Computed values

1. the reaction CHCHCHC* → CHCHC* + CH* on Si-terminated ZrSi2(021) (axes c < a < b): r2SCAN+rVV10//rev-vdW-DF2 (remark: not checked against measurements) reaction energy for separately adsorbed reactants and products -0.81 eV
2. CH2N* → CH2* + N* on Rh(111): optB88-vdW//rev-vdW-DF2 (remark: not checked against measurements) reaction energy for separately adsorbed reactants and products 0.10 eV